First-principles data

Hf-doped wurtzite Al0.67Sc0.33N with Hf on 12.5% of cation sites and charge-compensating vacancies on 4.17% of cation sites, 0 GPa, Al24Sc16Hf6N48 quasirandom supercell, single configuration, one polar domain by r²SCAN+rVV10 (remark: this method missed its lab check) → d31 -15.4 pm/V, d15 -1.0 pm/V
Hf0.5Zr0.5O2:Si (polar orthorhombic, Pca2_1) with Si on 6.25% of cation sites and 3.12% of O sites vacant, the vacancies uncompensated, zero stress, single Hf15Zr15Si2O62 SQS, single domain, axis 1 ∥ long axis, axis 3 ∥ P (fluorite reference) by DFT (r2SCAN) (remark: not checked against measurements; the polar phase is strongly distorted; uncertain, as one strain is very soft) → d31 -8.9 pm/V, d32 -0.5 pm/V, d15 -13.2 pm/V, d24 8.2 pm/V